Simulation summary

Formula	Space group	System	Functional	Result
Ta7NbN8	C2	-	r2SCAN+D3(BJ)	theoretical E_gap (HOMO-LUMO) 0.000 eV
(010)-oriented La5CoAu2 surface	Pbam, no. 55	12.4 Å film	DFT-HSE06	average DOS within approximately ±0.2 eV of the Fermi level 0.731 states/eV per atom